Calculated properties

trigonal GaAl2P3(11-20) surface (P3m1, No. 156) (thickness t = 9.7 Å) was studied in PBEsol, where its surface formation energy equals 0.96 J/m^2.
CdHgSSe (P3m1) was studied in PBE, where its volume equals 28.4 Å3/atom.
Within r²SCAN, Cd on the Ca site (CdCa) in tr6-calcium disilicide (1 out of 8) is found to have a substitution energy of 2.29 eV.
Within SCAN, O on the P site (OP) in trigonal Cu2HfP2 (P-3m1, No. 164) (1 out of 12) (remark: doubtful: it includes the strain energy of another functional's geometry) is found to have a substitution energy of -1.26 eV.
ScInO3 (R3c) was studied in MACE-MPA-0 (machine-learned potential), where its polycrystalline shear modulus in the Voigt-Reuss-Hill approximation equals 71.38 GPa, its VRH-averaged elastic modulus E equals 186.7 GPa, its elastic constant C11 equals 274.4 GPa, its elastic constant C12 equals 134.2 GPa, its elastic constant C13 equals 103.9 GPa and its elastic constant C33 equals 234.2 GPa.
P on the O site (PO) (site 1 of 4) in orthorhombic ScAlTa2O8 (Imm2, No. 44) (1 out of 24) was studied in PBEsol (remark: doubtful: it includes the strain energy of another functional's geometry), where its substitution energy equals 8.58 eV.
Within PBE, a (100)-oriented slab of AgIn (film thickness ca. 12 Å, Miller indices {101} in the underlying tetragonal lattice, Al substitution at the outermost In positions) is found to have a workfunction of 4.43 eV.
orthorhombic disilicon dinitride oxide(110) surface (Cmc21, No. 36) (thickness t = 4.7 Å) was studied in PBEsol, where its E_vac − E_VBM equals 6.82 eV.
Within WC, a (0001)-oriented slab of rhodium(III) sulfide (thickness ≈ 8 Å, Ir substituted for the outermost Rh) is found to have an E_vac − E_VBM of 5.30 eV.
Within PBEsol, cubic cesium iodide(001) surface (Fm-3m, No. 225) (thickness t = 11.4 Å) is found to have a surface formation energy of 0.08 J/m^2.
Si on the N site (SiN) (site 3 of 5) in rhombohedral Y2Sc2InN5 (R3m, No. 160) (1 out of 15) was studied in PBEsol (remark: doubtful: the moment doesn't fit the electron count, so bands are partly filled on this k-mesh), where its total magnetic moment per cell equals 0.679 Bohr magnetons and its max. atomic spin moment ms equals 0.159 Bohr magnetons.
rhombohedral ordered InGa0.5Al0.5O3 (R3, No. 146) was studied in HSE06, where its theoretical VBM–CBM gap equals 3.55 eV.
Within revPBE, a neutral Ga monovacancy (VGa) (site 1 of 2) in trigonal ordered Sc0.25Ga0.5Al0.25N (P3m1, No. 156) (periodic cell with 32 atoms) (remark: doubtful: the moment doesn't fit the electron count, so bands are partly filled on this k-mesh) is found to have a total magnetic moment per cell of 0.807 Bohr magnetons and a max. atomic spin moment ms of 0.519 Bohr magnetons.
Within LDA, monoclinic Zr2NiP(010) surface (P21/m, No. 11) (thickness t = 7.3 Å) is found to have a workfunction of 3.87 eV.
fluorite-type strontium chloride(110) surface (thickness t = 12.2 Å) was studied in HSE06@PBE, where its theoretical minimum direct energy gap equals 5.799 eV. Experiment gives bulk SrCl2 (Fm-3m) a band gap of 7.5 eV.
WGeSi (I4mm) was studied in r²SCAN (remark: doubtful: it includes the strain energy of another functional's geometry), where its ΔHf equals -0.07 eV per atom.